formula, symmetry, functional, result
tetragonal intermetallic ScPdCu, "I4mm, tetragonal", r2SCAN, interband ε2 (3 eV) 13; interband ε2 (5 eV) 11
tetragonal intermetallic ScMnCu4Ga2, "P4/mmm, tetragonal", r2SCAN, interband ε2 (3 eV) 13; interband ε2 (5 eV) 8.5
Sr3ScIn12, P4/mmm, r2SCAN, interband ε2 (0.5 eV) 103; interband ε2 (0.75 eV) 76; interband ε2 (1 eV) 56; interband ε2 (1.25 eV) 41; interband ε2 (1.5 eV) 31; interband ε2 (2 eV) 16
tetragonal intermetallic Mg3Pd12In, "P4/mmm, tetragonal", r2SCAN, interband ε2 (3 eV) 9.5; interband ε2 (5 eV) 4.7
monoclinic platinum rhodium silicide (Pt2RhSi), "C2/m, monoclinic", r2SCAN, interband ε2 (3 eV) 17; interband ε2 (5 eV) 8.4
rhombohedral scandium indium oxide (ScInO), "R-3m, rhombohedral", r2SCAN, interband ε2 (3 eV) 9.4; interband ε2 (5 eV) 4.5
Cu11Sb3, Amm2, r2SCAN, interband ε2 (3 eV) 14; interband ε2 (5 eV) 6.9
monoclinic tantalum niobium selenide (TaNbSe4), "C2/m, monoclinic", r2SCAN+rVV10, interband ε2 (0.5 eV) 17; interband ε2 (0.75 eV) 14; interband ε2 (1 eV) 17; interband ε2 (1.25 eV) 15; interband ε2 (1.5 eV) 9.0; interband ε2 (2 eV) 4.4